{"compound": "diffusion of the interstitial H along the (211) twin boundary in C11b MoSi2", "method": "DFT (r2SCAN)", "remark": "not checked against measurements", "E_seg relative to the same defect in bulk MoSi2 (negative = bound) [eV]": -0.66}